Calculated properties

PBEsol gives Ba2Hg (space group I4/mmm) a volumetric mass density of 6.19 g cm⁻³, an energy relative to competing phases of -12 meV per atom and an electronic DOS g(E_F) of 1.05 per eV per atom.
r2SCAN gives Mg4BeSi10O25 (space group P2/c) a volumetric mass density of 2.34 g cm⁻³, an energy relative to competing phases of 38 meV per atom and a cohesive energy E_c of 6.21 eV/atom.
r2SCAN gives BaLa3LuSi3O13 (space group P21) a volumetric mass density of 5.82 g cm⁻³, an energy relative to competing phases of 18 meV per atom and a cohesive energy E_c of 6.81 eV/atom.
r2SCAN+rVV10 predicts that triclinic Bi4 O4 Sb6 Ta19 Y4 (space group P1, triclinic) has a volumetric mass density of 12.63 g cm⁻³, an energy relative to competing phases of 132 meV per atom, a cohesive energy E_c of 6.59 eV/atom and an electronic DOS g(E_F) of 0.30 per eV per atom.
r2SCAN+rVV10 predicts that tetragonal Ag2 Se4 W1 (space group I4̄2m, tetragonal) has a volumetric mass density of 6.36 g cm⁻³, an energy relative to competing phases of 89 meV per atom and a cohesive energy E_c of 3.87 eV/atom.
r2SCAN predicts that Rh6Sn5Bi (space group P3) has a volumetric mass density of 11.17 g cm⁻³, an energy relative to competing phases of 89 meV per atom, a cohesive energy E_c of 4.62 eV/atom and an electronic DOS g(E_F) of 0.32 per eV per atom.
r2SCAN predicts that tetragonal In8 Pb2 Tl1 (space group I4/mmm, tetragonal) has a volumetric mass density of 8.37 g cm⁻³, a cohesive energy E_c of 2.43 eV/atom and an electronic DOS g(E_F) of 0.50 per eV per atom.
r2SCAN gives cubic Be7 Co1 (space group Fm3̄m, cubic) a volumetric mass density of 3.08 g cm⁻³, an energy relative to competing phases of 72 meV per atom, a cohesive energy E_c of 3.96 eV/atom and an electronic DOS g(E_F) of 0.23 per eV per atom.
r2SCAN gives monoclinic Cd2 Cu1 Ga1 S4 (space group Cm, monoclinic) a volumetric mass density of 4.62 g cm⁻³, an energy relative to competing phases of 74 meV per atom and a cohesive energy E_c of 3.27 eV/atom.
r2SCAN gives Ca3Sc4O8 (space group P4332) a volumetric mass density of 3.75 g cm⁻³, an energy relative to competing phases of 83 meV per atom, a cohesive energy E_c of 6.37 eV/atom and an electronic DOS g(E_F) of 0.26 per eV per atom.
r2SCAN+U gives tetragonal Ni13 O16 Zn3 (space group P4/mmm, tetragonal) a volumetric mass density of 6.82 g cm⁻³ and an energy relative to competing phases of 21 meV per atom.
r2SCAN gives monoclinic Cd1 O3 Zn2 (space group Cc, monoclinic) a volumetric mass density of 6.15 g cm⁻³, an energy relative to competing phases of 47 meV per atom and a cohesive energy E_c of 3.55 eV/atom.
r2SCAN gives tetragonal Al1 In1 O6 Si2 (space group I4₁/a, tetragonal) a volumetric mass density of 3.19 g cm⁻³, an energy relative to competing phases of 41 meV per atom and a cohesive energy E_c of 6.00 eV/atom.
r2SCAN+rVV10 predicts that monoclinic O4 Sc6 Se5 (space group C2/m, monoclinic) has a volumetric mass density of 4.65 g cm⁻³, an energy relative to competing phases of 43 meV per atom and a cohesive energy E_c of 6.14 eV/atom.
r2SCAN gives orthorhombic Al3 B8 (space group Cmmm, orthorhombic) a volumetric mass density of 2.81 g cm⁻³, a cohesive energy E_c of 5.49 eV/atom and an electronic DOS g(E_F) of 0.146 per eV per atom.
r2SCAN predicts that HfTiB4 (space group Immm) has a volumetric mass density of 8.06 g cm⁻³, an energy relative to competing phases of 29 meV per atom, a cohesive energy E_c of 7.03 eV/atom and an electronic DOS g(E_F) of 0.11 per eV per atom.
r2SCAN+U predicts that rhombohedral Mo2 O3 (space group R3̄c, rhombohedral) has a volumetric mass density of 6.62 g cm⁻³ and an energy relative to competing phases of -79 meV per atom.
r2SCAN gives orthorhombic Lu4 Sb3 Se1 (space group Cmmm, orthorhombic) a volumetric mass density of 8.93 g cm⁻³, an energy relative to competing phases of 4 meV per atom, a cohesive energy E_c of 4.80 eV/atom and an electronic DOS g(E_F) of 0.22 per eV per atom.
r2SCAN gives orthorhombic K3 O1 Sr1 (space group Cmcm, orthorhombic) a volumetric mass density of 1.38 g cm⁻³ and a cohesive energy E_c of 2.54 eV/atom.
r2SCAN+rVV10 gives NOF3 (space group R3m) a volumetric mass density of 2.09 g cm⁻³, an energy relative to competing phases of 14 meV per atom and a cohesive energy E_c of 2.65 eV/atom.
r2SCAN+U gives orthorhombic O1 V1 (space group Pmmn, orthorhombic) a volumetric mass density of 5.55 g cm⁻³. Measurements on O1 V1 (rock-salt, Fm-3m) find a density of 5.758 g/cm³ (287 K).
r2SCAN+rVV10 gives tetragonal In2 N4 Sn1 Zn1 (space group I4̄, tetragonal) a volumetric mass density of 6.77 g cm⁻³, an energy relative to competing phases of 15 meV per atom and a cohesive energy E_c of 3.84 eV/atom.
r2SCAN gives Hf2Nb9Tc (space group Pmma) a volumetric mass density of 9.80 g cm⁻³, an energy relative to competing phases of 26 meV per atom, a cohesive energy E_c of 6.48 eV/atom and an electronic DOS g(E_F) of 1.10 per eV per atom.
r2SCAN predicts that K2TaSbO6 (space group P4/mmm) has a volumetric mass density of 6.30 g cm⁻³ and a cohesive energy E_c of 5.25 eV/atom.
r2SCAN gives tetragonal Al3 Co2 Mn1 (space group P4/mmm, tetragonal) a volumetric mass density of 5.83 g cm⁻³, a cohesive energy E_c of 4.36 eV/atom and an electronic DOS g(E_F) of 0.298 per eV per atom.
r2SCAN gives orthorhombic La1 O6 Ru2 Sr1 (space group Pmn2₁, orthorhombic) a volumetric mass density of 7.08 g cm⁻³, an energy relative to competing phases of 16 meV per atom, a cohesive energy E_c of 5.76 eV/atom and an electronic DOS g(E_F) of 0.34 per eV per atom.
r2SCAN predicts that orthorhombic Al3 Te5 (space group Pnnm, orthorhombic) has a volumetric mass density of 4.48 g cm⁻³, an energy relative to competing phases of 36 meV per atom and a cohesive energy E_c of 3.26 eV/atom.
r2SCAN predicts that rhombohedral Ca2 N1 Na5 (space group R3̄m, rhombohedral) has a volumetric mass density of 1.38 g cm⁻³, an energy relative to competing phases of 8 meV per atom, a cohesive energy E_c of 2.12 eV/atom and an electronic DOS g(E_F) of 0.39 per eV per atom.
r2SCAN gives Ti3Sn2O10 (space group Pbcn) a volumetric mass density of 5.30 g cm⁻³ and a cohesive energy E_c of 5.99 eV/atom.
HSE06 gives CuBe30BSe32 (space group Pmm2) a volumetric mass density of 4.37 g cm⁻³ and an energy relative to competing phases of 9 meV per atom.
r2SCAN+rVV10 gives rhombohedral Cd2 Ge1 Mg1 Se2 Te2 (space group R3m, rhombohedral) a volumetric mass density of 5.27 g cm⁻³, an energy relative to competing phases of 42 meV per atom and a cohesive energy E_c of 3.02 eV/atom.
r2SCAN+rVV10 predicts that triclinic Po3 Se4 (space group P1̄, triclinic) has a volumetric mass density of 7.40 g cm⁻³, an energy relative to competing phases of 40 meV per atom, a cohesive energy E_c of 2.62 eV/atom and an electronic DOS g(E_F) of 0.04 per eV per atom.